Simulation summary

Calculations on tetragonal SnPd$_9$Y$_2$ [P4/mmm, #123] with r²SCAN yield an Y 4d contribution to N(E$_F$) in states per eV per Y atom of 0.36, a Pd 4d contribution to N(E$_F$) in states per eV per Pd atom of 0.16, a Sn 5s contribution to N(E$_F$) in states per eV per Sn atom of 0.085 and a Sn 5p contribution to N(E$_F$) in states per eV per Sn atom of 0.41. Calculations on Ti8SnBi2 [C2/m] with r²SCAN yield a Ti 3d contribution to N(E$_F$) in states per eV per Ti atom of 0.68, a Sn 5s contribution to N(E$_F$) in states per eV per Sn atom of 0.006, a Sn 5p contribution to N(E$_F$) in states per eV per Sn atom of 0.066, a Bi 6s contribution to N(E$_F$) in states per eV per Bi atom of 0.008 and a Bi 6p contribution to N(E$_F$) in states per eV per Bi atom of 0.085.